Simulation summary

At the r²SCAN level, orthorhombic CuC4N3 (Ima2, #46) shows a net magnetization of 0.00 μ_B/atom.
According to r2SCAN+D4, trigonal ordered GeTe0.25Se0.75 (P3m1, #156) has a net magnetization of 0.00 μ_B/atom.